Simulation summary

Mg2Cd3S3Te2 in R3m, #160 / PET-OMAD-S (machine-learned potential) / lowest zone-centre optic mode frequency (negative when imaginary) 23.68 1/cm
FeCu8 in I4/mmm, #139 / SevenNet-0 (machine-learned potential) / modulus of rigidity (Hill average) 39.71 GPa / modulus of elasticity (Hill average) 108.3 GPa / elastic constant C11 200.2 GPa / elastic constant C12 80.76 GPa / elastic constant C13 116.3 GPa / elastic constant C33 161.8 GPa